Computed values

## O-covered Ir(111) (0.25 ML, fcc sites, 2×2), surface O atom (bonded to 2 Ir, and to Ta of the adsorbate; 0.5 Å above the adsorbate-free surface's top heavy atom) beside reacted Ta(NMe2)5 (split into C10H28N5Ta (on Ir and O) and 2 × H (on Ir)), coverage 0.98 × 10¹⁴ cm⁻²
r2SCAN+rVV10 results
remark: other products may be lower
smallest bonded O–Ir distance: 2.12 Å
maximum bond distance r_max(O–Ir): 2.13 Å
surface–adsorbate O–Ta bond length: 1.99 Å